Crystal; Case; Method; Remark; Result
bare TiN(100); "reaction [CHO2]* + Mo(CO)6 → [CHO2]Mo(CO)5* + CO at a full inhibitor layer of HCOOH (bound by HCOOH → CHO2* + ½ H2; 5.6 per nm²), less one molecule per cell,, 1.78 nm² cell"; r2SCAN+rVV10; "not checked against measurements; from a constrained structure, not a true saddle; its electronic state is in doubt"; activation barrier relative to the adsorbed state 1.60 eV
a-SiO2 with a surface OH coverage of 4.1 per nm²; "reaction O-H* + Hf(NMe2)4 → O-Hf(NMe2)3* + HNMe2 (Hf(NMe2)4 = tetrakis(dimethylamido)hafnium) at a full inhibitor layer of (dimethylamino)dimethyl(octyl)silane (bound by SiMe2(nOct)(NMe2) + H* → SiC10H23* + C2H7N; 2.8 per nm²), less one molecule per cell,, 1.45 nm² surface unit cell"; optB88-vdW//r2SCAN+rVV10; "not checked against measurements; one patch of a glass that a learned potential made; the reference layer relaxed to a lower form; the slab has a lower form"; "transition-state energy referenced to the reactants at infinite separation -0.49 eV; activation barrier relative to the adsorbed state 0.66 eV; ΔE_r for forming the adsorbed products from the non-interacting reactants -1.57 eV; reaction energy between isolated reactants and isolated products -1.03 eV"
a-HfO2 with a surface OH coverage of 6.7 per nm²; "tetrakis(dimethylamido)hafnium adsorbed on a full inhibitor layer of p-toluidine (bound by toluidine + OH* → C7H8N* + H2O; 4.2 per nm²), 1.19 nm² surface unit cell"; transition-state theory on r2SCAN+rVV10; "not checked against measurements; one patch of a glass that a learned potential made; with estimated vibrations"; log10 of the molecular desorption rate constant in s⁻¹ at 150 °C 12.4
bare ruthenium(0001); "H2O adsorbed on a full inhibitor layer of N,N-dimethylaniline (bound by PhNMe2 → C8H10N* + ½ H2; 1.9 per nm²), 1.57 nm² slab cell, gas phase at 10 Pa"; transition-state theory on rev-vdW-DF2//r2SCAN+rVV10; r2SCAN+rVV10 missed its lab check on layers' densities and losses; log10 θ_mol,eq (fractional, non-reactive) at 250 °C -7.0